[r²SCAN] Ba2LaZrO6 (space group C2/m, No. 12), at 12 GPa: density of states within about 0.2 eV of the Fermi level = 0.761 states/eV per atom
[PBEsol] GeSn4C (space group Cm, No. 8): elastic Debye temperature = 251.3 K
[GW (G0W0@PBE)] rock-salt BaTe (space group Fm-3m), at 0.5 GPa: computed smallest direct gap = 2.821 eV
[HSE06] Cr2Sn (space group I4/mmm, No. 139): formation energy = 1.00 eV/atom
[PBEsol] AuSnAs (space group R3m, No. 160): volume = 28.9 Å³/atom
[TASK] Rb2TiCl4Br2 (space group I4/mmm, No. 139) (remark: doubtful): electron effective mass = 3.32 m_e
[PET-OMAD-S (machine-learned potential)] LaY3Sb2Se2 (space group Pm, No. 6), -1.5% biaxial strain in the (100) plane: lowest optical phonon at the zone centre (negative if imaginary) = 67.82 cm⁻¹
[PET-MAD-S 1.6 (machine-learned potential)] In2SnSe5 (space group P1, No. 1): formation energy = -0.51 eV/atom